transition-state theory on HSE06-D3(BJ)//r²SCAN+rVV10 predicts that the reaction O-H* + TiF4 → O-TiF3* + HF (first ligand exchange) on α-cristobalite SiO2(101) with 4.9 single silanols per nm² (1.63 nm² cell) (remark: r2SCAN+rVV10 missed its lab check on barriers; the products lie above the transition state) has a log10 of the reaction rate per free site (s⁻¹) from the gas phase at 1 Torr and 200 °C of 1.9, a log10 of the reaction rate per free site (s⁻¹) from the gas phase at 1 Torr and 300 °C of 1.6, a log10 of the reaction rate per free site (s⁻¹) from the gas phase at 1 Torr and 400 °C of 1.3, a common logarithm of the rate coefficient in s⁻¹ for reaction from the adsorbed state at T = 100 °C of 1.8, a common logarithm of the rate coefficient in s⁻¹ for reaction from the adsorbed state at T = 200 °C of 3.9 and a common logarithm of the rate coefficient in s⁻¹ for reaction from the adsorbed state at T = 300 °C of 5.3. r²SCAN with semicore states predicts that a Zn atom (bonded to 5 O at 1.91 to 2.34 Å) in a-InGaZnO4 (defect-free, melt-quenched sample 6) (remark: such values missed their lab check; a learned potential made the glass) has a C_Q (e²qQ/h) of ⁶⁷Zn of 30.3 MHz.